Calculated properties

| compound | case | functional | remark | result |
|---|---|---|---|---|
| polar o-phase (Pca21) Hf<sub>0.5</sub>Zr<sub>0.5</sub>O<sub>2</sub> (111) film with 5 layers of metal ions and vacuum on both sides | polarized along c, alternating planes of hafnium and zirconium, ion pairs added at 1 per 45 Å², Cl⁻ on the positive face and H⁺ on the negative face | r2SCAN+rVV10 | not checked against measurements | mean metal–OH distance for OH bonded to 2 metal atoms at the negative polar face 2.20 Å; mean net charge from Bader analysis of OH with 2 cation neighbours on the polarisation's negative face -0.71 e |
| reaction of adsorbed H<sub>2</sub>O with adsorbed O to form 2 adsorbed OH on silicon-terminated TaSi<sub>2</sub>(10-12) | - | rev-vdW-DF2 | - | d<sub>TS</sub>(O-H), breaking bond 1.19 Å; transition-state H–O distance for the bond being formed 1.25 Å; magnitude of the TS imaginary frequency with the slab atoms held fixed 617 cm^-1; net Bader charge of the adsorbate at the transition state -1.46 e; zero-point energy correction to the forward activation energy -0.09 eV |